First-principles data

Within DFT-LDA, CuHgAl<sub>4</sub> (P4/mmm) (remark: doubtful: it includes the strain energy of another functional's geometry) is found to have a mixing energy relative to HgAl<sub>2</sub> and CuAl<sub>2</sub> in the Fm-3m structure of -3.01 meV atom⁻¹.